Relaxed structures from a DFT study of interstitial C near the interface of SiO2 on the polar faces of 4H-SiC (model 3)

They can include metastable forms and reference structures, such as a clean host or a free molecule. Learned potentials proposed many of the starting structures, and made any amorphous part.

A periodic cell (C92H8O62Si119, charge +1, net moment 1 μB), relaxed in r2SCAN:
281
Lattice="11.0972 0 0 -0.4268 11.089 0 -0.2774 0.1456 26.3739" pbc="T T T"
C 4.122 4.491 0.59
C 3.27 7.481 0.582
C 0.034 0.048 0.732
C 8.027 0.781 0.651
C 5.026 1.52 0.683
C 1.957 2.18 0.737
C 10.127 3.007 0.712
C 7.135 3.757 0.659
C 1.152 5.216 0.73
C 6.31 6.704 0.742
C 5.507 9.64 0.659
C 9.296 5.961 0.779
C 0.331 8.168 0.777
C 8.507 8.98 0.807
C 2.412 10.405 0.827
Si 3.713 2.747 1.224
Si 9.77 1.259 1.261
Si 6.733 2.022 1.298
Si 0.724 3.493 1.323
Si 8.849 4.237 1.31
Si 5.849 4.977 1.291
Si 2.862 5.733 1.256
Si 8.028 7.198 1.33
Si 5.011 7.935 1.291
Si 4.185 10.88 1.271
Si -0.106 6.451 1.357
Si 2.024 8.654 1.367
Si 10.228 9.44 1.395
Si 7.171 10.178 1.359
Si 1.623 0.54 1.608
C 9.727 1.271 3.184
C 6.726 2.016 3.184
C 3.721 2.756 3.151
C 0.746 3.493 3.215
C 8.853 4.231 3.202
C 5.859 4.975 3.179
C 2.884 5.725 3.165
C -0.098 6.454 3.239
C 8.015 7.212 3.215
C 5.009 7.936 3.184
C 7.163 10.159 3.227
C 4.168 10.883 3.184
C 2.038 8.661 3.25
C 10.175 9.421 3.27
C 1.613 0.538 3.396
Si 6.3 0.294 3.837
Si 8.438 2.505 3.825
Si 5.436 3.251 3.808
Si 2.457 3.996 3.817
Si 10.565 4.731 3.849
Si 7.576 5.47 3.825
Si 4.583 6.21 3.82
Si 6.723 8.427 3.838
Si 3.343 1.043 3.874
Si 0.31 1.788 3.894
Si 1.61 6.938 3.862
Si 9.725 7.69 3.868
Si 3.742 9.164 3.851
Si 0.766 9.881 3.935
Si 8.878 10.648 3.861
C 6.302 0.29 5.731
C 8.438 2.507 5.724
C 5.444 3.252 5.708
C 2.463 3.995 5.722
C 10.573 4.734 5.744
C 7.579 5.471 5.722
C 4.588 6.212 5.718
C 6.723 8.423 5.732
C 3.742 9.169 5.746
C 3.331 1.041 5.761
C 0.321 1.783 5.774
C 1.613 6.946 5.755
C 9.721 7.69 5.759
C 0.762 9.896 5.808
C 8.87 10.643 5.753
Si 6.725 2.018 6.341
Si 8.865 4.239 6.348
Si 5.867 4.979 6.341
Si 1.613 0.548 6.396
Si 9.714 1.28 6.374
Si 3.743 2.769 6.36
Si 0.759 3.509 6.376
Si 2.889 5.716 6.367
Si -0.094 6.459 6.38
Si 8.009 7.195 6.359
Si 5.016 7.931 6.363
Si 2.043 8.664 6.402
Si 10.145 9.41 6.403
Si 7.157 10.144 6.362
Si 4.173 10.89 6.375
C 6.723 2.016 8.226
C 3.737 2.769 8.245
C 8.874 4.244 8.232
C 5.865 4.982 8.23
C 8.015 7.198 8.245
C 1.609 0.55 8.291
C 9.719 1.276 8.251
C 0.765 3.509 8.267
C 2.887 5.72 8.261
C -0.087 6.47 8.273
C 5.013 7.929 8.255
C 2.04 8.67 8.293
C 10.148 9.415 8.295
C 7.159 10.136 8.251
C 4.166 10.888 8.259
Si 7.158 3.75 8.83
Si 10.992 0.054 8.921
Si 8.011 0.779 8.854
Si 5.006 1.533 8.866
Si 2.044 2.279 8.912
Si 10.15 3 8.868
Si 4.156 4.485 8.884
Si 1.184 5.235 8.907
Si 9.302 5.976 8.876
Si 6.31 6.708 8.865
Si 3.311 7.434 8.918
Si 0.334 8.191 8.937
Si 8.445 8.911 8.911
Si 5.447 9.653 8.879
Si 2.461 10.397 8.912
C 8.005 0.769 10.729
C 10.151 2.992 10.75
C 7.163 3.754 10.697
C 6.319 6.713 10.748
C -0.111 0.062 10.834
C 4.997 1.533 10.755
C 2.048 2.286 10.824
C 4.148 4.486 10.783
C 1.18 5.239 10.811
C 9.32 5.982 10.765
C 3.303 7.43 10.835
C 8.457 8.902 10.827
C 5.445 9.648 10.768
C 2.459 10.403 10.811
C 0.342 8.206 10.86
Si 6.724 2.021 11.279
Si 8.883 4.245 11.306
Si 5.876 4.984 11.308
Si 1.609 0.557 11.433
Si 9.67 1.291 11.415
Si 0.743 3.514 11.408
Si 8.025 7.158 11.434
Si 5.027 7.919 11.393
Si 7.158 10.137 11.377
Si 4.174 10.89 11.389
Si 3.762 2.776 11.466
Si 2.875 5.7 11.476
Si -0.083 6.477 11.459
Si 2.054 8.694 11.491
Si 10.153 9.433 11.5
C 6.72 2.004 13.093
C 8.91 4.258 13.132
C 5.858 4.991 13.13
C 1.61 0.589 13.319
C 9.618 1.301 13.345
C 0.714 3.52 13.293
C 5.034 7.89 13.277
C 7.147 10.117 13.255
C 4.197 10.888 13.281
C 2.87 5.681 13.449
C -0.058 6.49 13.383
C 8.029 7.115 13.372
C 2.085 8.724 13.438
C 3.794 2.781 13.46
C 10.16 9.457 13.46
Si 6.332 0.34 13.762
Si 0.244 1.796 13.835
Si 6.747 8.365 13.845
Si 3.361 1.023 13.924
Si 8.29 2.657 13.855
Si 5.649 3.303 13.892
Si 10.52 4.763 13.878
Si 7.541 5.269 13.881
Si 4.638 6.146 13.867
Si 2.39 3.917 14.047
Si 1.651 6.998 14.043
Si 9.721 7.686 14.013
Si 3.857 9.17 13.969
Si 8.795 10.658 13.969
Si 0.802 9.993 14.056
C 7.17 3.731 15.111
O 6.474 0.556 15.39
O 0.091 1.858 15.451
O 10.224 4.834 15.514
O 4.871 5.967 15.488
H 9.713 7.663 15.498
O 6.722 8.317 15.483
O 3.41 0.822 15.551
O 4.23 9.166 15.616
O 8.495 10.65 15.618
O 2.043 3.641 15.69
O 1.76 7.189 15.692
O 0.975 10.242 15.708
H 7.175 3.74 16.196
Si 7.157 11.095 16.41
Si 1.006 2.642 16.518
Si 5.553 8.773 16.499
Si 2.363 0.155 16.587
Si 10.517 4.873 17.095
Si 4.719 6.078 17.078
Si 1.857 6.75 17.244
O 1.695 1.443 17.346
O 6.323 9.99 17.314
O 8.046 1.204 17.412
O -0.027 3.406 17.513
O 0.602 5.837 17.537
O 3.193 5.897 17.516
O 5.233 7.561 17.524
O 5.522 4.885 17.817
O 2.634 10.473 17.813
O 9.311 5.472 18.01
O 1.802 7.835 18.448
C 5.567 0.623 18.674
Si 7.81 1.808 18.839
O 7.098 3.214 18.996
Si 5.73 4.101 19.198
Si 9.604 6.24 19.434
O 10.47 7.626 19.438
Si 2.525 10.505 19.419
O 6.545 0.72 19.578
O 4.536 3.069 19.587
Si 0.873 8.193 19.737
O 9.075 1.595 19.774
O 3.798 9.601 19.931
O 1.116 9.805 19.87
O 8.14 6.622 19.994
O 2.987 0.919 20.072
O 10.402 5.136 20.338
O 5.965 5.148 20.393
O 5.828 7.796 20.497
Si 3.799 2.155 20.724
Si 6.757 6.504 20.805
Si 4.732 8.86 21.02
O 1.314 7.601 21.192
Si 6.251 0.547 21.416
Si 9.103 1.683 21.396
O 4.99 1.471 21.625
O 2.949 3.073 21.717
O 5.628 10.087 21.678
O 9.413 3.178 21.835
Si 10.365 4.492 21.816
O 7.597 1.239 21.873
O 10.119 0.612 21.994
O 2.776 5.699 22.093
O 3.775 8.124 22.062
Si 2.424 7.267 22.323
O 0.7 4.107 22.424
O 7.109 6.372 22.377
Si 2.3 4.25 22.625
O 9.656 5.57 22.76
O 8.728 9.611 23.244
Si 8.266 5.979 23.435
Si 9.497 11.023 23.454
O 1.983 7.596 23.875
O -0.133 11.011 24.11
O 2.722 4.16 24.193
O 8.658 7.26 24.315
O 8.995 0.833 24.408
Si 8.044 8.721 24.42
O 7.806 4.857 24.468
O 6.437 8.601 24.496
O 7.095 2.405 24.636
O 5.293 4.162 24.583
O 5.954 11.082 24.618
O 4.05 6.403 24.735
O 3.95 9.104 24.669
Si 3.921 4.821 25.103
Si 3.152 7.73 25.059
Si 7.575 0.979 25.181
Si 6.76 3.864 25.186
Si 5.376 9.658 25.185
Si 0.825 0.385 25.561
O 1.364 1.959 25.686
O 8.521 9.442 25.774
O 1.746 10.538 25.773
H 4.753 1.649 25.958
H 9.885 3.179 25.988
H 0.82 5.358 26.004
H 6.049 6.848 26.021
H 9.059 6.119 26.065
H 0.056 8.325 26.053

A periodic cell (C92H8O62Si119, charge +1, net moment 1 μB), relaxed in r2SCAN:
281
Lattice="11.0972 0 0 -0.4268 11.089 0 -0.2774 0.1456 26.3739" pbc="T T T"
C 4.099 4.496 0.6
C 3.267 7.485 0.582
C 0.028 0.054 0.726
C 8.018 0.792 0.655
C 5.016 1.526 0.689
C 1.949 2.186 0.741
C 10.119 3.015 0.71
C 7.109 3.759 0.666
C 1.144 5.224 0.733
C 6.3 6.708 0.741
C 5.501 9.648 0.655
C 9.288 5.967 0.774
C 0.326 8.173 0.778
C 8.505 8.986 0.807
C 2.404 10.41 0.819
Si 3.704 2.751 1.234
Si 9.765 1.267 1.259
Si 6.721 2.027 1.308
Si 0.717 3.5 1.324
Si 8.835 4.243 1.302
Si 5.832 4.984 1.296
Si 2.852 5.741 1.264
Si 8.021 7.204 1.327
Si 5.006 7.941 1.29
Si 4.178 10.885 1.269
Si -0.114 6.458 1.357
Si 2.021 8.659 1.364
Si 10.226 9.447 1.396
Si 7.167 10.185 1.356
Si 1.617 0.545 1.605
C 9.729 1.277 3.183
C 6.725 2.022 3.19
C 3.721 2.762 3.157
C 0.746 3.5 3.216
C 8.851 4.237 3.197
C 5.855 4.982 3.182
C 2.883 5.732 3.171
C -0.098 6.461 3.239
C 8.016 7.217 3.213
C 5.01 7.943 3.184
C 2.04 8.668 3.248
C 7.165 10.165 3.225
C 4.168 10.888 3.183
C 10.178 9.427 3.27
C 1.615 0.543 3.394
Si 6.301 0.298 3.839
Si 8.441 2.51 3.825
Si 5.437 3.258 3.812
Si 2.458 4.003 3.82
Si 10.565 4.737 3.848
Si 7.576 5.476 3.824
Si 4.584 6.218 3.823
Si 6.725 8.433 3.836
Si 3.345 1.048 3.875
Si 0.313 1.794 3.894
Si 1.611 6.946 3.863
Si 9.727 7.697 3.867
Si 3.744 9.17 3.851
Si 0.77 9.887 3.935
Si 8.882 10.654 3.86
C 6.311 0.296 5.732
C 8.447 2.513 5.724
C 5.452 3.258 5.712
C 2.472 4.002 5.724
C 10.582 4.74 5.743
C 7.587 5.477 5.721
C 4.597 6.219 5.72
C 6.732 8.429 5.731
C 3.751 9.175 5.746
C 3.34 1.046 5.762
C 0.332 1.789 5.774
C 1.622 6.953 5.755
C 9.73 7.696 5.758
C 0.773 9.902 5.808
C 8.879 10.649 5.753
Si 6.735 2.024 6.342
Si 8.875 4.245 6.347
Si 5.877 4.986 6.342
Si 1.623 0.555 6.397
Si 9.725 1.286 6.374
Si 3.753 2.775 6.362
Si 0.769 3.515 6.376
Si 2.899 5.723 6.369
Si -0.084 6.466 6.379
Si 8.019 7.201 6.358
Si 5.026 7.938 6.364
Si 2.054 8.671 6.402
Si 10.156 9.416 6.402
Si 7.168 10.15 6.361
Si 4.183 10.896 6.376
C 6.74 2.022 8.227
C 3.753 2.775 8.247
C 8.89 4.25 8.231
C 5.882 4.988 8.231
C 8.033 7.204 8.244
C 1.627 0.556 8.292
C 9.737 1.283 8.251
C 0.782 3.516 8.268
C 2.904 5.727 8.263
C -0.069 6.476 8.271
C 5.03 7.936 8.255
C 2.058 8.677 8.293
C 10.167 9.421 8.294
C 7.177 10.143 8.251
C 4.183 10.894 8.26
Si 7.176 3.757 8.831
Si -0.085 0.06 8.922
Si 8.03 0.786 8.854
Si 5.025 1.539 8.868
Si 2.062 2.285 8.915
Si 10.168 3.007 8.867
Si 4.174 4.492 8.886
Si 1.203 5.241 8.908
Si 9.321 5.981 8.873
Si 6.329 6.715 8.864
Si 3.329 7.441 8.92
Si 0.354 8.197 8.936
Si 8.466 8.917 8.909
Si 5.465 9.66 8.879
Si 2.48 10.404 8.914
C 8.03 0.776 10.727
C 10.177 2.999 10.749
C 7.188 3.763 10.699
C 6.344 6.72 10.746
C -0.083 0.069 10.836
C 5.022 1.54 10.757
C 2.072 2.292 10.828
C 4.172 4.494 10.785
C 1.205 5.245 10.813
C 9.347 5.987 10.76
C 3.329 7.437 10.837
C 8.487 8.908 10.823
C 5.47 9.654 10.768
C 2.485 10.41 10.815
C 0.372 8.211 10.859
Si 6.751 2.029 11.278
Si 8.91 4.252 11.306
Si 5.901 4.993 11.31
Si 1.637 0.563 11.441
Si 9.698 1.3 11.413
Si 0.768 3.52 11.412
Si 8.055 7.163 11.425
Si 5.053 7.925 11.394
Si 7.186 10.142 11.37
Si 4.201 10.896 11.393
Si 3.788 2.784 11.468
Si 2.9 5.708 11.479
Si -0.056 6.483 11.457
Si 2.084 8.701 11.496
Si 10.188 9.437 11.497
C 6.752 2.014 13.092
C 8.943 4.266 13.134
C 5.886 5.002 13.132
C 7.186 10.12 13.245
C 1.647 0.597 13.333
C 9.653 1.31 13.34
C 0.744 3.527 13.299
C 5.069 7.894 13.277
C 4.233 10.895 13.286
C -0.027 6.497 13.379
C 8.067 7.119 13.354
C 2.128 8.732 13.447
C 3.825 2.792 13.461
C 2.898 5.69 13.455
C 10.21 9.46 13.455
Si 6.372 0.344 13.754
Si 0.277 1.803 13.841
Si 6.789 8.364 13.831
Si 3.402 1.035 13.931
Si 8.322 2.665 13.855
Si 5.68 3.313 13.891
Si 10.552 4.772 13.885
Si 7.573 5.28 13.875
Si 4.667 6.155 13.877
Si 8.844 10.657 13.942
Si 1.677 7.008 14.044
Si 9.754 7.693 14.006
Si 3.906 9.176 13.982
Si 2.421 3.926 14.053
Si 0.852 10.001 14.074
C 7.2 3.745 15.109
O 6.535 0.553 15.378
O 0.122 1.863 15.459
O 10.264 4.851 15.526
O 4.883 5.971 15.502
H 9.738 7.67 15.49
O 6.786 8.276 15.463
O 3.473 0.851 15.563
O 4.313 9.177 15.625
O 8.581 10.627 15.586
O 2.074 3.648 15.696
O 1.751 7.21 15.693
O 1.067 10.247 15.733
H 7.207 3.765 16.194
Si 7.258 11.111 16.368
Si 1.037 2.648 16.524
Si 5.655 8.782 16.495
Si 2.443 0.176 16.61
Si 10.552 4.888 17.11
Si 4.739 6.109 17.092
O 8.184 1.323 17.239
Si 1.855 6.805 17.252
O 6.464 9.99 17.27
O 1.736 1.454 17.353
O 0.006 3.415 17.521
O 3.211 6 17.541
O 5.325 7.571 17.526
O 0.635 5.85 17.564
O 5.454 4.869 17.847
O 2.773 10.566 17.863
O 9.342 5.474 18.03
O 1.77 7.913 18.435
Si 7.767 1.872 18.654
O 6.281 0.924 18.783
O 7.141 3.301 18.947
Si 5.747 4.138 19.243
Si 9.604 6.267 19.447
O 10.458 7.659 19.427
Si 2.529 10.535 19.462
Si 0.839 8.273 19.723
C 5.789 0.46 19.782
O 8.79 1.383 19.763
O 4.634 3.072 19.771
O 1.066 9.897 19.808
O 8.137 6.683 19.976
O 3.707 9.548 20.048
O 3.069 0.939 20.128
O 5.975 5.237 20.389
O 10.376 5.185 20.4
O 5.848 7.909 20.531
Si 6.761 6.595 20.8
Si 3.796 2.187 20.87
Si 4.658 8.822 21.142
O 1.265 7.752 21.208
Si 8.909 1.61 21.368
O 9.219 3.15 21.645
Si 6.043 0.492 21.664
O 2.823 3.101 21.731
Si 10.235 4.406 21.811
O 4.857 1.53 21.948
O 10.032 0.652 21.979
O 7.468 1.142 21.981
O 5.386 10.033 21.998
O 2.442 5.67 22.112
O 3.756 7.907 22.078
Si 2.3 7.258 22.349
O 7.099 6.463 22.372
O 0.52 3.92 22.478
Si 2.107 4.202 22.675
O 9.546 5.43 22.822
O 8.738 9.634 23.246
Si 9.484 11.06 23.444
Si 8.2 6.004 23.455
O 1.93 7.632 23.91
O -0.135 11.065 24.081
O 2.608 4.157 24.223
O 8.7 7.28 24.287
O 8.995 0.843 24.433
Si 8.071 8.736 24.422
O 7.614 4.978 24.515
O 6.464 8.617 24.517
O 7.131 2.444 24.633
O 5.188 4.056 24.603
O 5.94 11.107 24.626
O 3.994 6.367 24.714
O 3.967 9.078 24.656
Si 3.845 4.791 25.107
Si 3.139 7.723 25.057
Si 7.569 1.004 25.188
Si 6.68 3.867 25.2
Si 5.38 9.664 25.182
Si 0.819 0.397 25.551
O 1.364 1.967 25.691
O 8.549 9.445 25.781
O 1.738 10.544 25.762
H 4.742 1.659 25.964
H 9.881 3.184 25.985
H 0.814 5.368 26.008
H 6.039 6.846 26.02
H 9.058 6.128 26.06
H 0.051 8.33 26.054

A periodic cell (C92H8O62Si119, charge +2), relaxed in r2SCAN:
281
Lattice="11.0972 0 0 -0.4268 11.089 0 -0.2774 0.1456 26.3739" pbc="T T T"
C 8.024 0.788 0.642
C 4.115 4.498 0.595
C 3.267 7.487 0.583
C 0.03 0.056 0.73
C 5.022 1.527 0.686
C 1.953 2.188 0.74
C 10.124 3.016 0.713
C 7.127 3.761 0.66
C 1.149 5.225 0.734
C 6.306 6.71 0.744
C 5.502 9.645 0.655
C 9.293 5.97 0.779
C 0.328 8.175 0.78
C 8.506 8.986 0.804
C 2.407 10.412 0.825
Si 3.709 2.753 1.228
Si 9.766 1.268 1.258
Si 6.729 2.027 1.298
Si 0.721 3.502 1.324
Si 8.844 4.245 1.308
Si 5.844 4.983 1.293
Si 2.858 5.741 1.26
Si 8.025 7.206 1.33
Si 5.007 7.941 1.29
Si 4.181 10.886 1.268
Si -0.109 6.459 1.359
Si 2.022 8.661 1.366
Si 10.226 9.448 1.394
Si 7.168 10.184 1.353
Si 1.62 0.548 1.608
C 9.726 1.28 3.185
C 6.726 2.025 3.186
C 3.721 2.765 3.156
C 0.745 3.503 3.219
C 8.852 4.241 3.203
C 5.858 4.984 3.183
C 2.883 5.734 3.171
C -0.099 6.464 3.243
C 8.015 7.221 3.217
C 5.008 7.945 3.187
C 7.163 10.168 3.226
C 4.167 10.891 3.186
C 2.038 8.67 3.253
C 10.174 9.43 3.272
C 1.612 0.547 3.398
Si 6.3 0.302 3.836
Si 8.438 2.515 3.824
Si 5.436 3.261 3.808
Si 2.457 4.006 3.819
Si 10.564 4.741 3.85
Si 7.576 5.48 3.826
Si 4.583 6.22 3.822
Si 6.723 8.437 3.836
Si 3.343 1.052 3.873
Si 0.31 1.798 3.893
Si 1.609 6.948 3.863
Si 9.725 7.7 3.868
Si 3.742 9.173 3.851
Si 0.766 9.89 3.934
Si 8.878 10.658 3.859
C 6.305 0.302 5.734
C 8.44 2.52 5.728
C 5.446 3.264 5.714
C 2.466 4.008 5.728
C 10.575 4.746 5.749
C 7.581 5.483 5.728
C 4.591 6.224 5.724
C 6.725 8.435 5.736
C 3.334 1.052 5.764
C 0.324 1.795 5.777
C 1.615 6.957 5.76
C 9.722 7.701 5.764
C 3.745 9.18 5.751
C 0.765 9.907 5.811
C 8.872 10.655 5.756
Si 6.728 2.031 6.34
Si 8.867 4.251 6.349
Si 5.87 4.992 6.343
Si 1.616 0.56 6.393
Si 9.717 1.293 6.372
Si 3.746 2.781 6.361
Si 0.762 3.522 6.375
Si 2.892 5.728 6.369
Si -0.092 6.47 6.381
Si 8.011 7.207 6.36
Si 5.019 7.943 6.364
Si 2.047 8.675 6.401
Si 10.147 9.422 6.401
Si 7.161 10.156 6.36
Si 4.176 10.901 6.374
C 6.728 2.031 8.231
C 8.877 4.26 8.241
C 5.871 4.996 8.241
C 1.615 0.564 8.294
C 9.725 1.292 8.255
C 3.743 2.783 8.251
C 0.771 3.524 8.273
C 2.893 5.734 8.27
C -0.084 6.482 8.28
C 8.019 7.212 8.253
C 5.02 7.943 8.263
C 2.046 8.682 8.299
C 10.154 9.428 8.299
C 7.165 10.151 8.257
C 4.171 10.902 8.265
Si 7.163 3.764 8.835
Si 10.999 0.068 8.916
Si 8.017 0.796 8.85
Si 5.013 1.547 8.866
Si 2.05 2.293 8.911
Si 10.156 3.017 8.866
Si 4.162 4.499 8.887
Si 1.191 5.25 8.909
Si 9.305 5.992 8.88
Si 6.316 6.723 8.87
Si 3.319 7.448 8.921
Si 0.34 8.204 8.934
Si 8.452 8.924 8.909
Si 5.454 9.667 8.878
Si 2.466 10.411 8.909
C 8.014 0.79 10.731
C 7.169 3.769 10.711
C -0.101 0.078 10.837
C 5.005 1.548 10.762
C 2.056 2.301 10.83
C 10.161 3.014 10.754
C 4.157 4.502 10.794
C 1.19 5.257 10.822
C 9.323 6.002 10.781
C 6.327 6.73 10.766
C 8.467 8.918 10.836
C 5.455 9.665 10.776
C 2.465 10.416 10.814
C 3.317 7.447 10.851
C 0.351 8.219 10.863
Si 6.732 2.036 11.283
Si 8.89 4.263 11.309
Si 5.882 4.999 11.317
Si 1.619 0.572 11.433
Si 9.684 1.314 11.401
Si 0.754 3.531 11.409
Si 8.03 7.179 11.447
Si 5.04 7.939 11.402
Si 7.172 10.159 11.362
Si 4.178 10.905 11.379
Si 3.769 2.791 11.466
Si 2.886 5.716 11.483
Si -0.075 6.493 11.463
Si 2.059 8.707 11.486
Si 10.168 9.447 11.49
C 6.728 2.014 13.112
C 8.917 4.28 13.14
C 5.867 5.01 13.147
C 1.623 0.604 13.327
C 9.637 1.328 13.335
C 0.727 3.538 13.3
C 5.053 7.921 13.313
C 7.171 10.149 13.25
C 4.2 10.901 13.281
C -0.05 6.506 13.394
C 8.029 7.144 13.421
C 2.087 8.734 13.442
C 3.804 2.797 13.47
C 2.885 5.698 13.473
C 10.18 9.47 13.46
Si 6.331 0.344 13.734
Si 0.262 1.815 13.835
Si 3.368 1.043 13.93
Si 8.306 2.679 13.851
Si 5.651 3.319 13.9
Si 10.532 4.777 13.887
Si 7.55 5.284 13.896
Si 4.652 6.168 13.881
Si 6.766 8.421 13.858
Si 3.841 9.191 13.949
Si 8.835 10.684 13.918
Si 9.739 7.704 14.029
Si 2.401 3.931 14.059
Si 1.656 7.008 14.055
Si 0.818 10.01 14.063
C 7.177 3.74 15.124
O 6.433 0.47 15.41
O 0.1 1.857 15.452
O 10.234 4.837 15.523
O 4.93 6.057 15.515
H 9.743 7.699 15.516
O 6.746 8.562 15.54
O 3.442 0.827 15.561
O 4.175 9.195 15.645
O 8.568 10.71 15.607
O 2.055 3.64 15.701
O 1.759 7.2 15.706
O 1.009 10.243 15.72
H 7.191 3.763 16.209
Si 7.695 0.178 16.311
Si 1.015 2.638 16.523
Si 5.47 8.742 16.468
Si 2.393 0.159 16.598
Si 10.524 4.856 17.105
Si 4.74 6.084 17.104
O 1.706 1.437 17.347
O 8.062 1.353 17.325
Si 1.847 6.754 17.256
O -0.025 3.386 17.517
O 0.619 5.808 17.547
O 3.214 5.939 17.526
O 6.314 10.151 17.479
O 5.269 7.593 17.553
O 5.55 4.902 17.843
O 2.703 10.514 17.841
O 9.306 5.435 18.012
O 1.769 7.839 18.455
Si 7.775 1.743 18.827
C 5.993 10.226 18.79
O 6.864 2.999 19.068
Si 5.614 4.064 19.22
O 6.766 0.319 19.367
Si 9.563 6.199 19.446
O 10.422 7.59 19.436
Si 2.414 10.5 19.441
O 4.301 3.165 19.504
O 9.076 1.603 19.717
Si 0.813 8.185 19.736
O 0.978 9.815 19.791
O 2.88 0.927 20.048
O 8.08 6.574 19.962
O 3.629 9.594 20.042
O 5.942 5.064 20.427
O 10.367 5.109 20.355
O 5.743 7.707 20.476
Si 3.727 2.158 20.655
Si 6.712 6.449 20.81
Si 4.668 8.801 21.004
O 1.287 7.643 21.194
Si 6.261 0.438 21.289
O 5.056 1.441 21.302
Si 9.095 1.652 21.354
O 5.59 10.016 21.66
O 7.584 1.155 21.754
O 2.985 3.01 21.785
O 9.353 3.149 21.81
Si 10.339 4.442 21.828
O 10.114 0.594 21.963
O 2.669 5.661 22.077
O 3.763 8.039 22.073
Si 2.378 7.239 22.332
O 0.672 3.999 22.404
O 7.11 6.351 22.368
Si 2.266 4.199 22.641
O 9.653 5.52 22.786
O 8.729 9.612 23.236
Si 8.26 5.969 23.441
Si 9.492 11.027 23.442
O 1.957 7.587 23.883
O -0.14 11.037 24.102
O 2.691 4.158 24.207
O 8.664 7.263 24.291
O 8.972 0.844 24.37
Si 8.045 8.722 24.415
O 7.776 4.87 24.482
O 6.438 8.602 24.494
O 7.081 2.41 24.626
O 5.268 4.149 24.585
O 5.943 11.081 24.612
O 4.03 6.396 24.727
O 3.946 9.095 24.659
Si 3.901 4.818 25.108
Si 3.141 7.728 25.057
Si 7.563 0.983 25.17
Si 6.738 3.863 25.189
Si 5.37 9.656 25.18
Si 0.821 0.396 25.559
O 1.363 1.968 25.689
O 8.526 9.441 25.769
O 1.74 10.544 25.769
H 4.747 1.657 25.961
H 9.883 3.19 25.988
H 0.817 5.369 26.009
H 6.045 6.852 26.022
H 9.059 6.129 26.065
H 0.052 8.331 26.056
